Calculated properties

crystal & case & method & remark & ⁷¹Ga QCC (C_Q) [MHz] \\
\hline
amorphous oxide of Ga and Zn in the atomic ratio 5:1 & Ga atom (bonded to 4 O; 3.88 Å from the defect) at an O vacancy (charge 0; the missing O was bonded to 3 Ga; nearest metals Ga at 1.6 Å, Ga at 1.6 Å, Ga at 2.9 Å, Zn at 3.7 Å and Ga at 3.7 Å) & HSE06 on r²SCAN geometries & such values missed their lab check; a learned potential made the glass & 11.7 \\